Formula & Symmetry & Case & Method & Remark & γ_surf [J/m2] \\
\hline
cubic MgSi₂(3 2 1) & P4₃32 & - & DFT (r2SCAN) & perhaps lowered by a distortion & 0.40 \\
monoclinic Sr₂MgUO₆(0 1 0) & P2₁/c & - & DFT (r2SCAN) & - & 1.09 \\
monoclinic Li₄Ni₃Ti₅O₁₆(1 0 1) & P2/m & - & r²SCAN+U & - & 1.08 \\
HoScOs & P-62m & (11-21) surface & DFT (r2SCAN) & - & 1.44 \\
triclinic Cs₂Bi₂O₅(0 1 0) & P1 & - & DFT (r2SCAN) & - & 0.25 \\
monoclinic CaBi₄S₇(1 0 1) & C2/m & - & r²SCAN+rVV10 & - & 0.47 \\
Ca2Mg2As2O & C2/m & (110) surface & DFT (r2SCAN) & - & 0.72 \\
tetragonal Ti₃ZnO(1 1 0) & P4/mbm & - & DFT-PBEsol & - & 1.83 \\